First-principles data

Calculations on magnesium selenite (Pnma) with HSE06 yield a ΔEf of -1.66 eV per atom. As measured, MgSeO3 (amorphous) has a formation enthalpy of -892.22 kJ/mol (298 K).

With r2SCAN, we obtain for Ba_K (next to 4 K, 3 Mg and 4 Sn) in ordered K2Mg0.5Cd0.5Sn (P-6m2) (substitution level 1/16) a unit cell dimension a of 5.272 Å, a lattice constant c of 12.03 Å, an average distance from the dopant site to its 11 nearest neighbors of 3.738 Å and a relative variation of the volume per atom of 0.076 %.

Calculations on the (11-20) surface of HfWN (P3m1) (6.2 Å film) with r2SCAN yield a density of states N(E) averaged over approximately EF ± 0.2 eV of 0.459 states/eV per atom.

Calculations on neutral V_Nb (site 2 of 6) in Nb14WRh (Cmmm) (32-atom simulation cell, with respect to the elemental phases) with r2SCAN+SOC (remark: doubtful: it includes the strain energy of another functional's geometry) yield a ΔEf of 3.04 eV.

With r2SCAN, we obtain for Pd_Ir (site 1 of 2) in BaIr (P6_3/mmc) (substitution level 1/16) a unit cell dimension a of 4.407 Å, a lattice constant c of 18.05 Å, an average distance from the dopant site to its 3 nearest neighbors of 2.681 Å and a relative variation of the volume per atom of 0.454 %.

Calculations on P_Se in TiPt2S5Se (P3m1) (substitution level 1/4) with r2SCAN+D3(BJ) yield a unit cell dimension a of 3.529 Å, a lattice constant c of 15.77 Å, an average distance from the dopant site to its 3 nearest neighbors of 2.452 Å and a relative variation of the volume per atom of -2.707 %.

Calculations on neutral V_Hf in HfNb2WN2 (P4mm) (supercell size: 24 atoms) with PBEsol+DMFT yield a long-time d-shell moment in the paramagnet (maximum over sites) of 0.144 μB and a max. d-shell μ_inst of 1.735 μB.

Calculations on Ge substituting for Ti in cubic TiS2 (Fd-3m) (1 in 16) with r2SCAN yield a unit cell dimension a of 9.816 Å, an average distance from the dopant site to its 6 nearest neighbors of 2.406 Å and a relative variation of the volume per atom of 0.192 %.